Calculated properties

Within optB88-vdW//rev-vdW-DF2, the CH<sub>2</sub>NC(CH<sub>3</sub>)NC* + O* → CHNC(CH<sub>3</sub>)NC* + OH* step on the (10-15) surface of Ru (remark: not checked against measurements) is found to have a reaction energy (each species adsorbed separately) of 0.31 eV.